First-principles data

compound, system, functional, remark, result
"anatase TiO2:V,Li (3 V and 1 Li at Ti sites, 16-formula-unit cell)", "lowest arrangement found, stress-free, space group P1", LDA, not checked against measurements, computed electronic band gap 1.8 eV
"(Sr, Ti)-codoped w-AlN with Sr on 12.5% and Ti on 12.5% of cation sites", "stress-free, one quasi-random Al36Sr6Ti6N48 cell, uniform polarization reversal through the layered hexagonal structure", HSE06 on r2SCAN+rVV10 geometries, -, computed electronic band gap (at the transition state) 2.5 eV
antipolar orthorhombic (Pbca) Hf0.75Zr0.25O2 with Si on 3.12% of the cation sites, "stress-free, one quasi-random Hf23Zr8SiO64 cell", LDA, not checked against measurements, computed electronic band gap (counting any defect levels) 3.8 eV
polar orthorhombic (Pca21) Hf0.5Zr0.5O2 with Ho on 6.25% of the cation sites and compensating vacancies on 1.56% of the O sites, "stress-free, one quasi-random Hf15Zr15Ho2O63 cell, uniform polarization reversal with oxygen crossing the cation planes, through Pbcm", HSE06 on r2SCAN+rVV10 geometries, 4f levels left out, computed electronic band gap (at the transition state) 4.8 eV
zinc blende AlN with In on 16.7% of the cation sites and Gd on 16.7% of the cation sites, "stress-free, one quasi-random Al32In8Gd8N48 cell", HSE06 on r2SCAN+rVV10 geometries, this method missed its lab check; 4f levels left out, computed electronic band gap (counting any defect levels) 3.3 eV
"Pca2_1 HfO2:(Al,Gd) with 6.25% Al and 6.25% Gd on the cation sublattice and 3.12% charge-compensating V_O on the O sublattice", "stress-free, one quasi-random Hf28Al2Gd2O62 cell, uniform polarization reversal with oxygen crossing the cation planes, through Pbcm", HSE06 on r2SCAN+rVV10 geometries, the polar phase is strongly distorted; 4f levels left out, computed electronic band gap (at the transition state) 5.0 eV
polar Pca2₁ phase of ZrO2 with 3.12 cat.% La and 3.12 cat.% V, "stress-free, one quasi-random Zr30LaVO64 cell", HSE06, not checked against measurements, computed electronic band gap (counting any defect levels) 3.5 eV
layered hexagonal (held flat) AlN with Be on 12.5% of the cation sites and Ge on 12.5% of the cation sites, "stress-free, one quasi-random Al36Be6Ge6N48 cell", r2SCAN+rVV10, the same calculation in HSE06 missed its lab check, computed electronic band gap (counting any defect levels) 2.4 eV
rock-salt AlN co-doped with 12.5 at.% In and 12.5 at.% Gd (cation basis), "stress-free, one quasi-random Al36In6Gd6N48 cell", r2SCAN+rVV10, the same calculation in HSE06 missed its lab check; 4f levels left out, computed electronic band gap (counting any defect levels) 2.9 eV
polar orthorhombic (Pca21) HfO2 with Y on 12.5% of the cation sites and Mo on 6.25% of the cation sites, "stress-free, one quasi-random Hf26Y4Mo2O64 cell", r²SCAN, not checked against measurements, computed electronic band gap (counting any defect levels) 2.1 eV
SrZrO3–BaZrO3 perovskite superlattice with (110) orientation, "1 and 1 cation planes in turn, stress-free, space group P42/nmc", HSE06 on r2SCAN+rVV10 geometries, not checked against measurements, computed electronic band gap 5.0 eV
perovskite SrZrO3 with 1 Sr substituting for Zr and 1 O vacancy per 8 formula units, "lowest arrangement found, stress-free, space group P1", HSE06 on r2SCAN+rVV10 geometries, not checked against measurements, computed electronic band gap 4.1 eV
t-phase HfO2 (P42/nmc) doped with 6.25% Sc (cation-site basis) and 3.12% H (anion-site basis), "stress-free, one quasi-random Hf30Sc2O62H2 cell", r2SCAN+rVV10, not checked against measurements, computed electronic band gap (counting any defect levels) 4.9 eV
rutile TiO2 with 1 Ti replaced by La and 1 by V in a supercell of 16 formula units, "lowest arrangement found, stress-free, space group P1", DD-PBE0 on r2SCAN+rVV10 geometries, not checked against measurements; the rutile cell is partly reconstructed; the rutile cell can't hold a distortion that may lower it, computed electronic band gap 3.0 eV
"PtSSe(S-Pt-Se)/SnS2 in AbC AbC stacking, PtSSe on top and its atoms listed from the bottom", "sites lettered from the bottom, anions in capitals, strained to a common lattice", optB86b-vdW, not checked against measurements, computed electronic band gap 0.7 eV
bilayer of SnSSe (S-Sn-Se from the bottom) on SnSSe (Se-Sn-S from the bottom) in AcB CbA stacking, "sites lettered from the bottom, anions in capitals", HSE06 on r2SCAN+rVV10 geometries, not checked against measurements, computed electronic band gap 1.5 eV
polar Pca2₁ orthorhombic ZrO2, "(011) film at -1% biaxial strain, uniform polarization reversal through the tetragonal structure", HSE06 on r2SCAN+rVV10 geometries, -, computed electronic band gap (at the transition state) 5.8 eV
"Al,Ta co-doped antipolar orthorhombic Pbca HfO2 with 6.25% Al and 6.25% Ta on the cation sites", "clamped to the polar phase's (001) plane at -2% biaxial strain, in its own lowest orientation, one quasi-random Hf28Al2Ta2O64 cell", HSE06 on r2SCAN+rVV10 geometries, not checked against measurements, computed electronic band gap (counting any defect levels) 5.3 eV
"neodymium-doped HfO2 in the polar Pca2_1 phase, Nd on 6.25% of cation sites with compensating V_O on 1.56% of O sites", "(001) film at 0% biaxial strain, one quasi-random Hf30Nd2O63 cell, lowest unconstrained path found for polarization reversal in 32 formula units", HSE06 on r2SCAN+rVV10 geometries, 4f levels left out, computed electronic band gap (at the transition state) 5.0 eV
α-PbO2-type TiO2 supercell (16 formula units) containing 1 Zn_Ti and 2 F_O substitutional defects, "lowest arrangement found, stress-free, space group C2", HSE06 on r2SCAN+rVV10 geometries, not checked against measurements; the α-PbO2-type cell's phonons weren't tested, computed electronic band gap 4.3 eV
8-formula-unit SrZrO3 perovskite supercell with 1 C substituted for Zr, "stress-free, space group P1", LDA, not checked against measurements, computed electronic band gap 3.9 eV
"scandium-doped Hf0.25Zr0.75O2 in the polar Pca2_1 phase, Sc on 12.5% of cation sites with compensating V_O on 3.12% of O sites", "stress-free, one quasi-random Zr21Hf7Sc4O62 cell, uniform polarization reversal with the polar and spacer layers swapping roles", HSE06 on r2SCAN+rVV10 geometries, -, computed electronic band gap (at the transition state) 5.4 eV
"(Li, Hf)-codoped w-GaN with Li on 8.33% and Hf on 16.7% of cation sites", "stress-free, one quasi-random Ga36Hf8Li4N48 cell, uniform polarization reversal through the layered hexagonal structure", HSE06 on r2SCAN+rVV10 geometries, -, computed electronic band gap (at the transition state) 2.1 eV
ZrSe2/Al2Se3 heterobilayer with polar α-In2Se3-type Al2Se3, "1×1 on 1×1 cells, the polar layer strained to fit, the polar layer's dipole away from ZrSe2, which lies on its sixfold side", optB86b-vdW, not checked against measurements, computed electronic band gap 0.4 eV
"(Zn, Hf) co-doped layered hexagonal AlN with 16.7% Zn and 16.7% Hf on the cation sites, layers held flat", "clamped to the wurtzite phase's (0001) plane at -1% biaxial strain, one quasi-random Al32Zn8Hf8N48 cell", HSE06 on r2SCAN+rVV10 geometries, this method missed its lab check, computed electronic band gap (counting any defect levels) 2.3 eV
held-flat layered hexagonal AlN with As on the anion site at 4.17% occupancy, "stress-free, Al48N46As2 cell", HSE06 on r2SCAN+rVV10 geometries, this method missed its lab check, computed electronic band gap (counting any defect levels) 3.3 eV
held-flat layered hexagonal Al0.67Sc0.33N with As on the anion site at 4.17% occupancy, "stress-free, one quasi-random Al32Sc16N46As2 cell", r²SCAN, the same calculation in HSE06 missed its lab check, computed electronic band gap (counting any defect levels) 1.7 eV
non-polar orthorhombic (Pbcn) HfO2 with Pr on 12.5% of the cation sites and compensating vacancies on 3.12% of the O sites, "stress-free, one quasi-random Hf28Pr4O62 cell", HSE06 on r2SCAN+rVV10 geometries, not checked against measurements; 4f levels left out, computed electronic band gap (counting any defect levels) 5.2 eV
t-phase ZrO2 (P42/nmc) doped with 3.12% V (cation-site basis) and 1.56% N (anion-site basis), "stress-free, one quasi-random Zr31VO63N cell", HSE06 on r2SCAN+rVV10 geometries, not checked against measurements, computed electronic band gap (counting any defect levels) 4.1 eV
parallel bilayer ZnI2 (CdI2 prototype) in the eclipsed AA stacking AbC AbC, "sites lettered from the bottom, anions in capitals", HSE06 on r2SCAN+rVV10 geometries, not checked against measurements, computed electronic band gap 2.9 eV
parallel bilayer ZnCl2 (CdI2 prototype) in the eclipsed AA stacking AbC AbC, "sites lettered from the bottom, anions in capitals", HSE06 on r2SCAN+rVV10 geometries, not checked against measurements, computed electronic band gap 6.0 eV
SrTiO3–CaTiO3 perovskite superlattice with (110) orientation, "1 and 3 cation planes in turn, stress-free, space group Pcc2", HSE06 on r2SCAN+rVV10 geometries, not checked against measurements, computed electronic band gap 3.9 eV